{"formula": "WMoO6", "sg": "Pm, no. 6", "xc": "PET-MAD-S 1.6 (machine-learned potential)", "remark": "doubtful: it includes the strain energy of another functional's geometry", "energy measured from that of the P21/m ordering with an unlike-pair fraction of 0% [meV per atom]": -0.669}